DFT results

Crystal, Space group, System, Functional, Remark, Result
bare Ir(111), -, "ordered monolayer of the carboxylic acid C19H38O2 (R-COOH → RCOO* + ½ H2, R = octadecyl), 5.24 molecules per nm², 1 per cell", rev-vdW-DF2, not checked against measurements, Φ_bare 5.79 eV
monoclinic O₂Zr, #14, "Cl-H pair (Cl_O–Hᵢ), lowest-energy configuration for each charge state", DD-r2SCAN, not checked against measurements, "relaxation volume of the defect with charge +2, electron chemical potential at the VBM 1.5 Å^3; relaxation volume in charge state +2 with the Fermi level at the conduction band minimum 2.1 Å^3; dE_f/dε_∥ ((001) biaxial strain, tension positive, charge state +2, E_F = E_VBM) -235 meV/%; strain coefficient of the formation energy for uniaxial stress along [100], tension positive, charge state q = +2, E_F = VBM 65 meV/%"
amorphous-phase Ga₂O₃, -, "Ga atom (bonded to 5 O; 2.91 Å from the defect) (the lower in shift of 2 such) at an O vacancy holding two H (charge 0; as two H on metals; the missing O was bonded to 3 Ga; nearest metals Ga at 1.6 Å, Ga at 1.8 Å, Ga at 2.7 Å, Ga at 2.8 Å and Ga at 3.4 Å)", r2SCAN meta-GGA, not checked against measurements; a learned potential made the glass; with the core hole its sign may differ, "initial-state Ga 1s core-level binding energy shift relative to the Ga average in the defect-free film -0.21 eV; initial-state contribution to the Ga 1s binding energy shift, referenced to the same atom with no defect present -0.04 eV"
"gadolinium-doped ZrO₂, monoclinic P21/c polymorph, 18.8% cation-site substitution, 4.69% of O sites vacant as compensation", -, "fully relaxed, single Zr₂₆Gd₆O₆₁ SQS", HSE06 on r2SCAN+rVV10 geometries, not checked against measurements; the polar phase is strongly distorted; a more distorted form of the stress-free polar phase is lower, energy referenced to the polar Pca21 structure -33.9 meV per formula unit
diamond cubic Si, #227, "Mo on a lattice site (Mo_Si), charge 0, spin 1, about Td symmetry, nucleus: Mo with 4 Si at 2.44 to 2.45 Å, part of the defect and with the most spin", HSE06 hybrid DFT, -, integrated spin magnetization in the atom's Voronoi volume 1.849 electrons; N_s↑ − N_s↓ in the atom's PAW sphere 0.012 electrons; l = 1 component of the spin population in the atom's PAW sphere -0.010 electrons; d-projected spin magnetization within the atom's PAW sphere 1.387 electrons
bare W(110), -, "reaction aniline → NHPh* + H* (by N-H scission), 1.13 nm² cell", optB88-vdW//r2SCAN+rVV10, r2SCAN+rVV10 missed its lab check on barriers, activation energy from the adsorbed state 0.91 eV; TS energy relative to separated reactants -2.00 eV
bare monoclinic HfO2(001), -, "O atom (in ClMoO2; bonded to Mo, and to Hf of the surface) of reacted MoO2Cl2 (split into ClMoO2 (on Hf and O) and Cl (on Hf)), coverage 0.95 per nm²", r2SCAN ΔSCF on r2SCAN+rVV10 geometries, "its lab check passed, but had no case like this; the surface is metastable, as it has a lower form; other products may be lower", "O 1s core ionization energy (relative to the vacuum level of the surface with no adsorbate, calibrated using one experimental peak) 536.27 eV; O 1s BE shift from the substrate signal 0.22 eV; initial-state O 1s chemical shift referenced to the substrate signal 0.33 eV; O 1s final-state shift vs. the substrate line -0.11 eV"
Al, #225, "substitutional-interstitial Ti-B pair (Ti on the Al site), 108-site supercell, pair separation 3.18 Å, 3 common host neighbors, B coordinated by 6 Al", PBEsol on rescaled r2SCAN geometries, "not checked against measurements; takes r2SCAN's k-mesh correction, which is too large for this functional; the interaction reaches far, so further shells and periodic images may matter", binding energy of the complex (positive if association is favoured) -0.235 eV
the intermediate in the aqueous cleavage of the Ga-O bond of Ga(OH)2(H2O)-OGa(OH)2(H2O) (a cluster model of Ga2O3) by acetic acid, -, "3 further explicit waters, etchant at 1 mol/L, a path on which the metal first binds the new group; at this point: with the bond whole and a new group other than water on the metal", ωB97M-V/SMD//B3LYP-D4, -, WBI(Ga–O_leaving) 0.50; IAO charge on the central Ga atom 1.35 e; q_IAO(leaving O) -0.83 e
clean C54-TiSi₂(001) surface, -, "tricarbonyl(trimethylenemethane)ruthenium adsorbed, 1.57 nm² surface unit cell", transition-state theory on optB88-vdW//r2SCAN+rVV10, not checked against measurements; the slab has a lower form, Arrhenius activation energy of molecular desorption at 250 °C 2.65 eV; log10 of the rate coefficient for molecular desorption in s⁻¹ at 150 °C -10.8; log10 of the rate coefficient for molecular desorption in s⁻¹ at 250 °C -4.7; log10 of the rate coefficient for molecular desorption in s⁻¹ at 350 °C -0.6; log10 of the rate coefficient for molecular desorption in s⁻¹ at 450 °C 2.3
"CH₃C(C)NCHCHN(a) → CH₃CC(a) + NCHCHN(a), NiAl(110), Al/Ni termination", -, -, RPBE//rev-vdW-DF2, not checked against measurements, reaction energy for separately adsorbed reactants and products 0.05 eV
wurtzite Al₀.₆₇Sc₀.₃₃N containing 8.33 at.% lutetium relative to total cations, -, "σ = 0, Al₂₈Sc₁₆Lu₄N₄₈ SQS (one configuration), homogeneous P reversal, wurtzite → h-BN-like → inverted wurtzite", DFT-LDA, not checked against measurements, "polarization switching barrier 38.5 meV per formula unit; energy of the polarization-reversed state with respect to the starting state, for a fixed dopant arrangement 3.1 meV per formula unit; spontaneous polarization P_s (half the switched charge along c) 98.2 μC/cm2"
α-Al2O3, R-3c, "F on O's site next to a vacancy of Al, charge -1, spin 1/2, about C1 symmetry, nucleus: Al with 6 O at 1.75 to 2.08 Å, 1.94 Å from the atom with the most spin", r2SCAN on HSE06 geometries, the isotropic part lacks core polarization, isotropic ²⁷Al HFCC -14.4 MHz; axial hyperfine coupling constant b of ²⁷Al with A∥ = a + 2b 1.02 MHz
gaseous MoO2(NEt2)⁻, -, "singlet, anion of: (diethylamido)dioxomolybdenum", ωB97X-D3(BJ), -, central atom–ligand distance d(Mo–O) 1.719 Å; Mo–N separation 1.987 Å; angle subtended at Mo by N and O 121 deg; O–Mo–O valence angle 118 deg
F at a Σ = 13 (431)[-111] symmetric tilt GB in body-centred cubic Mo, -, 1.01 nm² per solute atom, DFT (PBEsol), only its sign in r2SCAN was checked against measurements, "effect of solute on work of separation, per solute atom, Rice-Wang (positive = cohesion-enhancing, negative = embrittling), without solute rearrangement to other surface sites -3.01 eV"
"CF adsorbed on bare Ge(100), with buckled dimers (p(2×2))", -, "coverage 0.78 per nm², reacted: its C on 2 Ge, inserted into a surface bond, and in the surface 1 Ge-Ge bond opened", RPBE-D3//r2SCAN+rVV10, the same calculation in r2SCAN+rVV10 missed its lab check; other products may be lower, "reaction energy for chemisorption from the gas, with reaction at the surface (negative = exothermic) -2.56 eV"